Computed values

Calculations on a free-standing (100) slab of tetragonal (P42/nmc) ZrO2 with 8 cation layers (Miller indices refer to a 3.6 × 3.6 × 5.2 Å cell, 3 O per 37 Å² cell on each surface replaced by 2 F each) with r2SCAN+rVV10 (remark: not checked against measurements; it may have no barrier to the lower form; only metastable) yield a d_7,8 (cation layers numbered from the higher-E_vac surface) of 1.719 angstrom.